We ran rev-vdW-DF2 on the reaction Rh(acac)(cod)* → Rh(acac)* + cod* on Rh(211) precovered with 7.9 NH per nm² (1.78 nm² cell, acac: acetylacetonate, cod: 1,5-cyclooctadiene) (remark: this method missed its lab check on clean surfaces' barriers; the surface itself rearranges; the path may rise further; only an estimate, as no saddle converged) and found that its activation energy (E_a) relative to the adsorbed reactant state is 1.72 eV and its transition-state energy referenced to the vapour-phase reactant is 0.38 eV.